Calculated properties

Q: What does r²SCAN give for tetragonal MnNi2Al (P4/mmm)?
A: The magnetic moment is 1.18 μB per atom.

Task: estimate the r2SCAN-L result for ScPd6In2 (P-62m).
Answer: volume 17.0 Å³ per atom